Computed values

With PBE+D3(BJ), we obtain for TlGaSSe (P3m1) a ρ of 6.197 g cm⁻³, a mean nearest-neighbor separation of 2.544 Å, a unit-cell edge length a of 3.867 Å, a c-axis lattice parameter of 15.93 Å and a ⟨d⟩ from the Tl site to its 4 NNs of 2.680 Å.
Calculations on Lu4S5O (Cm) with PBE yield a ρ of 6.918 g cm⁻³, a mean nearest-neighbor separation of 2.493 Å, a unit-cell edge length a of 16.46 Å, a b-axis length of 3.889 Å, a c-axis lattice parameter of 7.161 Å and an interaxial angle β in the conventional cell of 113.4 degrees.